Simulation summary

According to r²SCAN, Ca2PdWO6 (space group P21/c) has a total magnetic moment per atom of 0.00 μB/atom.

At the r²SCAN level, FeCoIrPt (space group P42/mmc) shows a total magnetic moment per atom of 0.00 μB/atom.